With r²SCAN, we obtain for an ordered alloy with gallium at a site fraction x = 1/8 on the indium sublattice of indium phosphide (F-43m, No. 216) (charge-neutral In7GaP8 cell with F-43m symmetry, under [111] uniaxial tensile stress, remaining stresses zero) a distance between the Ga-P neighbours that the load stretches most (at 12.5% tensile strain) of 2.782 Å, a distance between the Ga-P neighbours that the load stretches most (at 13.8% tensile strain) of 2.939 Å, a distance between the Ga-P neighbours that the load stretches most (at 15% tensile strain) of 3.176 Å and a distance between the Ga-P neighbours that the load stretches most (at 17.5% tensile strain) of 3.562 Å.